DFT results

| compound | system | theory | remark | result |
|---|---|---|---|---|
| reaction MoH2Cp2* → MoHCp2* + H* on Mo(110) precovered with 11.4 O per nm² | 1.75 nm² cell | harmonic transition-state theory on rev-vdW-DF2 | this method missed its lab check on clean surfaces' barriers; an adsorbate's ring lies on the surface, and has nearly left its metal; the layer has a lower arrangement that the search missed; the barrier may be far too high, as the path may not begin at the reactant's lowest pose; the layer rearranges into a higher form than its reference, and a lower one may exist; only an estimate, as no saddle converged; may be too fast, as any rise to the separated fragments isn't counted | log10 of the forward rate constant in s⁻¹ (200 °C) 5.4; log10 of the forward rate constant in s⁻¹ (300 °C) 6.8; log10 of the forward rate constant in s⁻¹ (400 °C) 7.8 |
| Rh(100): SiHOC(CF3)(CHC(CF3)(O))* -> SiOC(CF3)(CHC(CF3)(O))* + H* | - | harmonic transition-state theory on optB88-vdW//rev-vdW-DF2 | the same calculation in rev-vdW-DF2 missed its lab check on barriers; further bonds break past the saddle | log10 of the forward rate constant in s⁻¹ (200 °C) 8.5; log10 of the forward rate constant in s⁻¹ (300 °C) 9.3; log10 of the forward rate constant in s⁻¹ (400 °C) 9.9; log10 of the backward rate constant in s⁻¹ (300 °C, per site at unit coverages) 6.3 |
| the reaction N2H4* + O* → NH2NH* + OH* on Ru(10-15) precovered with 8.9 O per nm² | 1.35 nm² cell | harmonic transition-state theory on r2SCAN+rVV10//rev-vdW-DF2 | the same calculation in rev-vdW-DF2 missed its lab check on clean surfaces' barriers; the layer rearranges into a higher form than its reference, and a lower one may exist; the search may have missed a lower arrangement of the layer | log10 of the forward rate constant in s⁻¹ (200 °C, per site at unit coverages) 7.5; log10 of the forward rate constant in s⁻¹ (300 °C, per site at unit coverages) 8.3; log10 of the forward rate constant in s⁻¹ (400 °C, per site at unit coverages) 9.0; log10 of the backward rate constant in s⁻¹ (300 °C, per site at unit coverages) 8.9 |
| CHCCC(ads) → CCCC(ads) + H(ads) on RuAl(110) with mixed Al/Ru termination | - | harmonic transition-state theory on RPBE//rev-vdW-DF2 | - | log10 of the forward rate constant in s⁻¹ (200 °C) 7.0; log10 of the forward rate constant in s⁻¹ (300 °C) 8.2; log10 of the forward rate constant in s⁻¹ (400 °C) 8.9; log10 of the backward rate constant in s⁻¹ (300 °C, per site at unit coverages) 7.3 |